InAl3As3Sb [R3m], (11-20) surface, 4.2 Å film
functional: HSE06
electron affinity χ: 3.46 eV

ordered In0.75Al0.25As [Amm2, No. 38]
functional: r2SCAN
ρ: 5.167 g/cm3
average nearest-neighbour interatomic distance: 2.549 angstrom
length of lattice vector a: 4.245 angstrom
length of lattice vector b: 8.487 angstrom
cell parameter along the c axis: 11.97 angstrom
average distance d_avg from As to the 4 nearest atoms: 2.598 angstrom

LiTlCl4 [C2/m, No. 12], free-standing 2D crystal, 1 ML
functional: r2SCAN+D4
effective mass of electrons: 0.64 m₀

Cd6HgSe7 [R3m], neutral Se vacancy (site 4 of 7), 42-atom cell, from the pure elements
functional: r2SCAN
ΔE_f: 3.06 eV

PbCd3Se4 [Pm, No. 6], As-on-Se substitution (As_Se) (site 1 of 4), 12.5% As-doped
functional: HSE06
theoretical largest energy gap near the Fermi level: 0.569 eV
theoretical ε(lowest unoccupied) − ε(highest occupied): 0.000 eV

Y5Ir2Sb [Fmmm, No. 69]
functional: BEEF-vdW
electronic density of states near the Fermi level (within about 0.4 eV): 0.885 states/eV per atom

Co8Ni3 [C2/m, No. 12]
functional: r2SCAN
average distance d_avg from Ni to the 12 nearest atoms: 2.471 angstrom

Ba2Au3InGa4 [P-4m2, No. 115], neutral Ba-site vacancy (V_Ba), 30-atom simulation cell, with respect to the elemental phases
functional: PBEsol
ΔE_f: 3.43 eV

TiCr6P4 [P-6m2]
functional: BEEF-vdW
electronic density of states near the Fermi level (within about 0.4 eV): 1.045 states/eV per atom

Tl2SiSe3 [P-1, No. 2], neutral Se on the Tl site (Se_Tl) (8-fold site), supercell size: 36 atoms
functional: r2SCAN+rVV10
remark: doubtful
total spin magnetic moment of the cell: 0.333 Bohr magnetons
largest single-site spin moment (m_max): 0.104 Bohr magnetons

YRhAu2 [P4/mmm, No. 123], neutral Rh-site vacancy (V_Rh), 32-atom simulation cell, with respect to the elemental phases
functional: LDA
remark: doubtful: it includes the strain energy of another functional's geometry
ΔE_f: 1.76 eV

Hf4Ru3Ir [I4/mmm, No. 139], (100) slab, film 4.6 angstroms in thickness
functional: r2SCAN
work function Φ: 4.10 eV